Calculated properties

Task: estimate the HSEsol result for the (100) facet of orthorhombic CdZn4S5 (space group Imm2, #44) (t_film = 7.7 Å).
Answer: IP 6.8 eV

Task: estimate the HSEsol result for the (100) facet of orthorhombic Mg3SSe2 (space group Immm, #71) (t_film = 9.5 Å).
Answer: IP 5.5 eV

Task: estimate the DFT-PBEsol result for the (010) facet of orthorhombic Cs2Se (space group Fdd2, #43) (t_film = 14.4 Å).
Answer: IP 2.6 eV

Q: What does MS0 give for the (100) surface of MgZn2Te3 (space group I-4m2) (10.9 Å film)?
A: The IP is 5.5 eV.

Task: estimate the r2SCAN+D3(BJ) result for a freestanding sheet of monoclinic Sb2SSeTe (space group C2/m, #12) (1 ML).
Answer: IP 5.2 eV

Q: What does HISS+SOC give for the (11-20) facet of trigonal InAl3P2Sb2 (space group P3m1, #156) (t_film = 8.3 Å)?
A: The IP is 5.6 eV.

Q: What does DFT-r2SCAN give for a freestanding sheet of ScSb5Se6Te3 (remark: doubtful)?
A: The IP is 4.9 eV.

Task: estimate the DFT-PBEsol result for the (11-20) facet of rhombohedral KBS2 (space group R-3c, #167) (t_film = 7.8 Å).
Answer: IP 4.3 eV

Q: What does DFT-PBEsol give for the (100) facet of tetragonal In2BP3 (space group I-4m2, #119) (t_film = 3.7 Å)?
A: The IP is 4.6 eV.

Q: What does DFT (LDA) give for the (11-20) facet of hexagonal Ca3SeC3 (space group P-6m2, #187) (t_film = 10.1 Å)?
A: The IP is 3.5 eV.

Q: What does DFT-PBEsol give for the (100) surface of SiGe (space group Pmma) (7.8 Å film, hydrogen-capped)?
A: The IP is 4.5 eV.

Q: What does TASK give for the (010) facet of monoclinic PbHfO3 (space group P21/m, #11) (t_film = 6.9 Å)?
A: The IP is 5.6 eV.

Q: What does DFT-PBEsol give for the (100) surface of Ca2B2SiO7 (space group P-421m) (7.1 Å film)?
A: The IP is 5.9 eV.

Task: estimate the HLE16 result for the (11-20) facet of trigonal TlCdSbBr6 (space group P312, #149) (t_film = 14.3 Å).
Answer: IP 8.3 eV

Q: What does PBEsol+D3(BJ) give for the (101) facet of tetragonal InSb (space group P42/mnm, #136) (t_film = 12.0 Å)?
A: The IP is 4.7 eV.
In the lab, InSb (F-43m) shows an ionisation energy of 4.8 eV (photoemission threshold).

Task: estimate the DFT-r2SCAN result for the (001) surface of Ba3GeO (space group Pnma) (14.9 Å film).
Answer: IP 1.7 eV